First-principles data

r²SCAN+D4 gives S in P21/c, no. 14 a heat of formation of 0.06 eV/atom. In the lab, S (monoclinic, P21/c) shows a formation enthalpy of 0.3 kJ/mol (relative to orthorhombic S).

r²SCAN+rVV10 gives SrInAlO4 in P212121 a heat of formation of -2.77 eV/atom.

r²SCAN+rVV10 gives HfInPo in P21/m, no. 11 a heat of formation of -0.37 eV/atom.

r²SCAN+rVV10 gives LaBiSbO6 in P-31c a heat of formation of -2.05 eV/atom.

DFT (r2SCAN) gives NiZn2Al in P3m1, no. 156 a heat of formation of -0.28 eV/atom.

DFT (r2SCAN) gives V5Mn2Zn3 in P4/mmm a heat of formation of -0.09 eV/atom.

hybrid DFT (HSE06) predicts that VO2 in Cmcm, no. 63 has a heat of formation of -2.58 eV/atom. In experiments on VO2 (α), the formation enthalpy is -715.5 kJ/mol (298 K).

DFT (r2SCAN) gives Ba3SrO3 in P63/mmc a heat of formation of -2.26 eV/atom.

DFT (r2SCAN) predicts that Fe2Rh in Pmma has a heat of formation of -0.20 eV/atom.

DFT (r2SCAN) gives Fe3NiP2 in Pmc21, no. 26 a heat of formation of -0.36 eV/atom.

DFT (r2SCAN) predicts that CaNiSnN2 in P21/m, no. 11 has a heat of formation of -0.44 eV/atom.

r²SCAN+rVV10 gives IrO(NO3)2 in P21/m, no. 11 a heat of formation of -0.34 eV/atom.

r²SCAN+rVV10 predicts that BeSnN2 in P21, no. 4 has a heat of formation of -0.49 eV/atom.

DFT (r2SCAN) gives Na3PbTi2(CN2)6 in P-31m, no. 162 a heat of formation of -0.45 eV/atom.

DFT (r2SCAN) predicts that Ca2MgO3 in Pmn21, no. 31 has a heat of formation of -3.08 eV/atom.

r²SCAN+rVV10 gives Bi2WO7 in Cm, no. 8 a heat of formation of -1.67 eV/atom.